Calculated properties

Q: What does optB88-vdW//rev-vdW-DF2 give for the step Si3H8* + Cl* → SiH3SiH2SiH2* + HCl* on CoSi2(111) with Si termination (remark: not checked against measurements; an adsorbed state has a lower form, perhaps behind a barrier; a pose with a barely broken bond is lower)?
A: The reaction energy (each species adsorbed separately) is 0.17 eV.

Task: estimate the optB88-vdW//rev-vdW-DF2 result for CHNH(ad) → HCN(ad) + H(ad) on β-Mo2N(001) (Mo/N-terminated) (remark: not checked against measurements).
Answer: reaction energy (each species adsorbed separately) 0.07 eV